Calculated properties

filled skutterudite LaFe4Sb12
functional: DFT (r2SCAN)
E_form: -0.14 eV atom⁻¹

SrCa2O3 (P-3m1)
functional: DFT (r2SCAN)
net magnetic moment μ: 0.00 μ_B/atom

FeAlTiO5 (Cmc21)
functional: DFT (r2SCAN)
net magnetic moment μ: 0.00 μ_B/atom

LiAgF2 (R-3m)
functional: DFT (r2SCAN)
energy of the chalcopyrite polymorph relative to this structure: 31 meV/atom

RaMn2Sb2 (I4/mmm)
functional: DFT (r2SCAN)
max. atomic moment: 4.18 μB
magnetisation μ_0M: 0.00 T
lowest energy among non-FM spin configurations, referenced to FM: -304 meV per magnetic atom

rhombohedral LiSr3RuO6(10-11) surface (#167)
functional: DFT (r2SCAN)
remark: may be polar
surface energy per unit area: 1.24 J/m²

orthorhombic Na2TlBi (#59)
functional: r2SCAN+rVV10
shear modulus G: 18 GPa
Young's modulus: 44 GPa

rhombohedral ordered Sr0.25Ca0.75O (#166)
functional: DFT (r2SCAN)
atomic volume: 14.6 A^3/atom

monoclinic Th3Sn2N2(40-1) surface (#12)
functional: r2SCAN+rVV10
surface energy per unit area: 1.00 J/m²

tetragonal MgHgSn2P4 (#82)
functional: DFT (r2SCAN)
shear modulus G: 31 GPa
Young's modulus: 79 GPa

monoclinic RbNaZrS3 (#15)
functional: r2SCAN+rVV10
atomic volume: 26.9 A^3/atom

SrCoRuO5 (C2/c), (100) surface
functional: DFT (r2SCAN)
E_vac − E_VBM: 5.20 eV